interstitial O in amorphous In-Ga-Zn-O with an In:Ga:Zn atomic ratio of 5:1:6, at a site where it rests at charge 0 as a peroxide ion, with O bonded to In at 2.17 Å, Zn at 2.21 Å, In at 2.55 Å, and O bonded to In at 2.13 Å, In at 2.38 Å, In at 2.41 Å
functional: HISS
remark: a learned potential made the glass; not checked against measurements, and a related check on crystals missed; one site in one model
(0/2-) charge transition level below the CBM: 0.88 eV
(0/2-) charge transition level above the VBM: 2.06 eV

PtCu3 [Pm-3m], r2SCAN structure
functional: r²SCAN+SOC
ρ₀λ product (constant mean free path approximation): 8.90 ×10⁻¹⁶ Ω m²

the reaction Si2* → 2 Si* on Al/Ni-terminated NiAl(110)
functional: harmonic transition-state theory on rev-vdW-DF2
remark: this method missed its lab check on barriers; the saddle has no imaginary mode on a rigid slab
base-10 logarithm of the forward reaction rate constant in s⁻¹ at 200 °C: 9.8
base-10 logarithm of the forward reaction rate constant in s⁻¹ at 300 °C: 10.3
base-10 logarithm of the forward reaction rate constant in s⁻¹ at 400 °C: 10.6
log₁₀(k_−1/s⁻¹), reverse step, per site with θ = 1 for each reacting adsorbate, T = 300 °C: 12.9

amorphous In-Ga-Zn oxide (In:Ga:Zn = 1:3:6), O atom (bonded to 1 In, 1 Ga and 1 Zn; to 1 In and 2 Zn without the defect; 1.80 Å from the defect) at an O vacancy (charge +2; the missing O was bonded to 2 Ga and 1 Zn; nearest metals Ga at 1.8 Å, Zn at 2.0 Å, Ga at 2.7 Å, Zn at 3.0 Å and Zn at 3.5 Å)
functional: HSE06 on r²SCAN geometries
remark: such values missed their lab check; a learned potential made the glass; includes a lasting rearrangement of the glass
oxygen-17 quadrupolar coupling C_Q: 6.04 MHz

wurtzite GaN, copper substituting for gallium (Cu_Ga), charge -1, 1 unpaired electron, no free-carrier scattering, 1e20 defects/cm³, averaged over directions
functional: HSE06 (partly with r²SCAN force constants) + T-matrix and Boltzmann transport
remark: the same calculation in r2SCAN missed its lab check on dopants that give free carriers; the defect's scattering is probably a little low; leaves out scattering by the defect's spin or reorientation
lattice thermal conductivity at 300 K with defect scattering from force-constant changes only: 75.8 W/mK

orthorhombic GeSe, sodium substituting for germanium (Na_Ge)
functional: r²SCAN+rVV10
nearest-neighbour Na–Se distance, charge state -1: 2.85 Å
magnitude of the Na displacement from its lattice site for defect charge -1: 0.46 Å

layered hexagonal ZnO (layers constrained to be planar) with 50% of the cations replaced by Mg atoms that fill adjacent basal planes one after another, stress-free, Zn24Mg24O48 cell
functional: DFT (PBEsol)
remark: not checked against measurements
unit-cell edge length a: 3.466 Å
cell parameter c: 4.292 Å

strained Si(001)-2x1:H (+1.5% in-plane, negative for compression), reaction GeH4(g) + H* → GeH3* + H2(g) (exchange with a surface group; the molecule's Ge atom gives one of its own H atoms to the leaving group, and takes the surface's) at a surface Si atom, 2.44 nm² cell
functional: RPBE//r²SCAN+rVV10
remark: not checked against measurements
precursor-state adsorption energy before reaction (negative = bound): 0.18 eV
E(separated products) − E(separated reactants): -0.10 eV
energy change from separated reactants to products still adsorbed on the surface: -0.10 eV
energy of desorption of the gaseous product: 0.00 eV